DFT results

We ran DFT-r2SCAN on an O atom (bonded to 2 Ga and 2 Zn; 3.91 Å from the defect) at an O vacancy holding one H (charge +1; as H on metal; the missing O was bonded to 2 Ga and 1 Zn; nearest metals Ga at 1.8 Å, Zn at 2.0 Å, Ga at 2.8 Å, Zn at 3.2 Å and In at 3.3 Å) in InGaZnO4 in the amorphous state (remark: such values missed their lab check; a learned potential made the glass; the sign means little, as η is near 1) and found that its oxygen-17 quadrupolar coupling C_Q is -1.40 MHz and its EFG asymmetry parameter η is 0.96.
When the removal of one surface atom as SiCl4(g) on α-quartz SiO2(0001) with 9.7 geminal silanols per nm², after replacing 6.3 OH per nm² by Cl (1.44 nm² cell) is calculated with r2SCAN+rVV10 (remark: not checked against measurements; an upper bound), the removal energy at the easiest site found, with any ligands taken from the surface is 4.16 eV.